With CCSD(T)//PBE0-D3(BJ), we obtain for the gas-phase reaction Fe(CO)4(thf) → Fe(CO)4 + THF (thf: tetrahydrofuran) (remark: a ground state's spin is unsure; a large T1 diagnostic) a bond dissociation enthalpy at 298 K of 106.6 kJ mol⁻¹.
With ωB97M-V//ωB97X-D3(BJ), we obtain for the dissociative (e,2e) reaction of gas-phase PO2 leading to neutral PO and the O⁺ ion (remark: not checked against measurements) a reaction threshold energy from thermochemistry at 0 K of 18.90 eV.
Calculations on a PKA on the N sublattice of Si3N4 (silicon nitride) (β-Si3N4 structure, PKA off the threefold axes with 3 Si neighbors, 182-atom supercell, 0 K, recoil direction ~3° from [0001] and 34° from the direction to a bonded neighbor, impact parameter 0.1 Å with the N atom 2.9 Å ahead, single trajectory, PKA energy 20.6 eV) with PBEsol on r²SCAN geometries (remark: not checked against measurements) yield a total formation energy of the relaxed residual defects of 6.11 eV.
Calculations on gaseous Mo(NH2)2 (name: diamidomolybdenum) with binary-encounter-Bethe (BEB) theory on Hartree-Fock orbitals with an ωB97M-V threshold (remark: not checked against measurements; Hartree-Fock's electronic state may differ from DFT's) yield an electron-impact TICS at 50 eV of 10.2 Å², an electron-impact TICS at 70 eV of 10.7 Å², an electron-impact TICS at 100 eV of 10.4 Å², an electron-impact TICS at 200 eV of 8.33 Å², an electron-impact TICS at 500 eV of 4.94 Å² and an electron-impact TICS at 1000 eV of 3.00 Å².
Calculations on tricarbonyl(trimethylenemethane)ruthenium adsorbed on a full inhibitor layer of bis(dimethylamino)dimethylsilane (bound by SiMe2(NMe2)2 → SiC6H17N2* + ½ H2; 1.2 per nm²) on pristine Pt(111) (supercell area of 1.67 nm²) with optB88-vdW//r²SCAN+rVV10 (remark: not checked against measurements) yield a molecular adsorption energy, E(surface + molecule) − E(surface) − E(molecule) of -1.62 eV.
With PBEsol (partly with r²SCAN force constants) + T-matrix and Boltzmann transport, we obtain for lithium substituting for carbon in 4H-silicon carbide in P6_3mc (4H structure, lithium relaxes away from the quasi-cubic carbon site to resemble an interstitial next to a vacancy, net charge +3, ignoring scattering by free carriers, mean over all directions) (remark: the same calculation in r2SCAN missed its lab check on dopants that give free carriers; the defect's scattering is probably a little low; rough, as it's largely extrapolated to long waves; from a small supercell, whose images affect the defect strongly) a κL at 300 K with 1 × 10²¹ defects/cm³ of 60.8 W/m·K.
With r²SCAN-D4//PBE0-D3(BJ), we obtain for the gas-phase reaction [WI5]2 → 2 WI5 (remark: not checked against measurements; a ground state's spin is unsure) a 298 K dissociation enthalpy of 46.5 kJ mol⁻¹.
Calculations on the etch step (*CH2)2(*O)SiF + H(g) → (*CH2)(*O)SiF• + *CH3 (H• breaking the Si-C back bond, from the C side; CH2 in place of two of the site's O neighbours) on α-cristobalite SiO2(101) with 4.9 Q3 silanols per nm² (cell area 1.63 nm²) with rev-vdW-DF2//r²SCAN+rVV10 (remark: not checked against measurements; the product probably lies well above its usual form) yield a reaction energy with the separated reactants as the zero of energy of -0.33 eV.